formula & space group & system & method & computed band-gap energy [eV] \\
\hline
monoclinic LaVMo$_2$ intermetallic & No. 10 & at the lattice parameters of HfVMo$_2$ & r2SCAN & 0.00 \\
tetragonal lead zirconium hafnium oxide Pb$_3$ZrHf$_2$O$_9$ & No. 123 & under an applied pressure of 5 GPa & HSE06@PBE & 3.49 \\